Simulation summary

low-density a-InGaZnO4 model with ρ = 4.75 g·cm⁻³, O atom (neighbours Zn at 1.95 Å (which has 3 O), Zn at 2.09 Å (3 O), In at 2.15 Å (5 O), In at 2.18 Å (5 O); 2.77 Å from the defect) at an O vacancy holding one H (charge -1; as H on metal; the missing O was bonded to 1 In and 3 Zn; nearest metals Zn at 1.7 Å, In at 2.0 Å, Zn at 2.3 Å, Zn at 3.1 Å and Zn at 3.2 Å) by r²SCAN ΔSCF (remark: not checked against measurements; a learned potential made the glass; it may ionize in a larger cell; metals trap two of the electrons, and in HSE06 such forms are almost never as stable as charge +1; without the cell's charged background, about 0.2 eV higher per unit of positive charge) => O 1s core-level shift (CLS) from the mean O binding energy in the pristine film 0.18 eV
a-SiO2 with an OH site density of 4.1 sites/nm², reaction O-H* + HfCl4 → O-HfCl3* + HCl at a full inhibitor layer of dichlorodimethylsilane (bound by SiMe2Cl2 + H* → SiC2H6Cl* + HCl; 2.8 per nm²), 1.45 nm² supercell, gas pressure 10 Pa by transition-state theory on r²SCAN+rVV10 (remark: not checked against measurements; one patch of a glass that a learned potential made; the slab has a lower form; with estimated vibrations) => log10 of the desorption rate constant of the gaseous product in s⁻¹ at 250 °C 11.8, decadic logarithm of the reaction probability per incident molecule at 250 °C -6.5